{"compound": "4H-carborundum", "system": "substitutional sodium on the silicon site (Na_Si), polytype 4H, cubic (k) Si site, charge state -3, N_def = 1E20 cm^-3, carrier scattering of phonons omitted", "method": "HSE06 (partly with r2SCAN force constants) + T-matrix and Boltzmann transport", "remark": "the same calculation in r2SCAN missed its lab check on dopants that give free carriers; from a small supercell, whose images affect the defect strongly", "mean rate of pure mass-difference scattering of phonons by defects at 2 THz [ns⁻¹]": 0.0023, "mean rate of pure mass-difference scattering of phonons by defects at 3 THz [ns⁻¹]": 0.012, "mean rate of pure mass-difference scattering of phonons by defects at 4 THz [ns⁻¹]": 0.040, "mean rate of pure mass-difference scattering of phonons by defects at 6 THz [ns⁻¹]": 0.23, "mean rate of pure mass-difference scattering of phonons by defects at 8 THz [ns⁻¹]": 1.3, "mean rate of pure mass-difference scattering of phonons by defects at 12 THz [ns⁻¹]": 7.4}